Calculations on Ba substituting for Y (BaY) (site 2 of 2) in CaY₂ZrO₆ in R3 (1/8 substitution) with optB88-vdW (remark: doubtful: it includes the strain energy of another functional's geometry) yield a substitution energy of 4.47 eV.
Calculations on As substituting for Ga (As(Ga)) in V₂GaC in P6₃/mmc (1/8 substitution) with PET-OMat-S (machine-learned potential) yield a substitution energy of -0.01 eV.